Computed values

r²SCAN predicts that the (100) face of TiFeRhAl intermetallic (space group F4̄3m) (outermost layer half a plane of FeRh, subsurface TiAl) has a surface energy of 3.1 J m⁻².
r²SCAN with HSE06 band edges predicts that N_S in ZnGa₂S₄ (zinc gallium sulfide) (space group P4̄2m) has an emission linewidth at 300 K for electron capture by the 0 charge state of 0.44 eV.
HSE gives a random alloy of Y0.754Ho0.246N (space group Fm-3m) (remark: 4f levels left out) a calculated direct gap E_g^dir of 1.51 eV and a calculated bandgap bowing coefficient b of -0.01 eV.
HSE gives C_O in BaNb₂O₆ (barium niobium oxide) (space group Pbam) (site multiplicity 4, Wyckoff letter h, frac. coords 0.2 0.54 0.5) (remark: further charges may be stable) a transition level (4+/2+) above E_v of 2.62 eV, a transition level (4+/2+) below E_c of 1.46 eV, a transition level (2+/2-) above E_v of 2.98 eV and a transition level (2+/2-) below E_c of 1.10 eV.
r²SCAN gives C on Ge's site next to interstitial H in diamond-cubic Ge (space group Fd-3m) (remark: at or just beyond a band edge in HSE06) a donor level (+/0) above E_v of -0.15 eV.
r²SCAN with HSE06 band edges gives Hᵢ in Ag₂O₃Si (space group P2₁2₁2₁) a donor level (+/0) above E_v of 1.93 eV and a donor level (+/0) below E_c of 0.09 eV.
HSE gives the (311) face of DyPtSb (dysprosium platinum antimonide) (space group F4̄3m) (outermost layer half a plane of Pt, subsurface Dy, from the bulk band edges) (remark: 4f levels left out) an electron affinity χ of 2.2 eV.
r²SCAN with HSE06 band edges gives V_O in ordered Hf₀.₅Ti₀.₅O₂ (space group I4₁/a) (remark: further charges may be stable) a double donor level (2+/+) above E_v of 3.48 eV, a double donor level (2+/+) below E_c of 1.49 eV, a donor level (+/0) above E_v of 3.85 eV and a donor level (+/0) below E_c of 1.12 eV.
r²SCAN gives the (110) face of Sm₃Tl₅ intermetallic (space group Cmcm) (outermost layer Tl, subsurface Tl and 2 Sm) a work function of 3.6 eV.
r²SCAN with HSE06 band edges predicts that Ti_Ta in Li₅TaO₅ (lithium tantalum oxide) (space group C2/m) has a number of unpaired spins in charge state +1 of 0.00, a number of unpaired spins in charge state 0 of 1, a number of unpaired spins in charge state -1 of 0.00 and a number of unpaired spins in charge state -2 of 1.
r²SCAN gives the (001) surface of Sr2FeMoO6 (space group I4/m) (ending in half a plane of Sr2O2 over FeMoO4) an outward shift δz of outer O atoms with respect to mid-slab of -0.01 Å and an outward shift δz of outer Sr atoms with respect to mid-slab of -0.42 Å.
r²SCAN gives the (0001) surface of BaAg2 (space group P6/mmm) (ending in 2 Ag over Ba) a work function of 4.2 eV.
r²SCAN with HSE06 band edges predicts that interstitial Pt in PtS (space group P42/mmc) (remark: further charges may be stable) has a number of unpaired spins in charge state +2 of 0.00, a number of unpaired spins in charge state +1 of 1 and a number of unpaired spins in charge state 0 of 0.00.
DD-RSH-CAM gives Ag vacancy in AgZn2GaSe4 (space group I-42m) (remark: further charges may be stable) a transition level (+/-) above E_v of 0.38 eV and a transition level (+/-) below E_c of 2.00 eV.
r²SCAN gives the (010) surface of YCrS3 (space group Pnma) (ending in half a plane of Cr over S) a surface energy of 1.1 J m⁻².
r²SCAN gives the (100) face of ZrRu₃C (zirconium ruthenium carbide) (space group Pm3̄m) (outermost layer ZrRu, subsurface Ru₂C and, on the other side, outermost layer Ru₂C, subsurface ZrRu) an averaged surface energy E_surf of 2.58 J m⁻² and a directionally averaged mean tensile surface stress f of 2.9 N/m.